Computed values

β-Si3N4(0001), bare and reconstructed, recoil ejection of Si from the surface, Si atom 0.66 Å below the topmost atom, with 3 Si-N bonds to the surface, 17.81 eV recoil along the outward surface normal, 1.50 nm² cell, 0 K, single trajectory
functional: r2SCAN molecular dynamics
angle of its flight from the normal (as the SiN comes clear): 46 degrees
kinetic energy of its lateral motion (as the SiN comes clear): 1.58 eV
kinetic energy of its rotation and vibration (as the SiN comes clear): 2.18 eV
kinetic energy of the slab (as the SiN comes clear): 1.00 eV
largest displacement in the slab (as the SiN comes clear): 0.47 Å

amorphous HfO2 with 6.7 OH per nm², then modified (added HCl: 5.0 per nm²), recoil ejection of HfCl2 from the surface, 7.127 eV recoil of HfCl2 as a whole along the outward surface normal, with 4 Hf-O and 1 Hf-Cl bonds to the surface and Hf 1.85 Å below the highest atom, 1.19 nm² cell, 0 K, single trajectory
functional: r2SCAN molecular dynamics
remark: may be off, as the trajectory didn't conserve energy well; a learned potential made the glass
angle of its flight from the normal (as the HfCl3(OH) comes clear): 42 degrees
kinetic energy of its lateral motion (as the HfCl3(OH) comes clear): 0.33 eV
kinetic energy of its rotation and vibration (as the HfCl3(OH) comes clear): 0.36 eV
kinetic energy of the slab (as the HfCl3(OH) comes clear): 1.38 eV
largest displacement in the slab (as the HfCl3(OH) comes clear): 2.43 Å